Simulation summary

fluorinated monoclinic HfO₂(001) with 7.6 × 10¹⁴ bridging F atoms/cm², surface Hf atom (bonded to 4 O and 2 F, and to F of the adsorbate; 0.9 Å below the adsorbate-free surface's top heavy atom) beside intact adsorbed MoF6, 0.95 nm⁻² coverage; r²SCAN+rVV10 (remark: one of several forms of this termination; the surface is metastable, as it has a lower form; partly dissociated, with a bond stretched by over 18%; at best metastable, as a reacted form is lower); minimum Hf–O bond length: 1.93 angstrom; longest Hf-O bond distance: 2.37 angstrom; minimum Hf–F bond length: 2.08 angstrom; longest Hf-F bond distance: 2.16 angstrom; r(Hf_surf–F_ads): 2.15 angstrom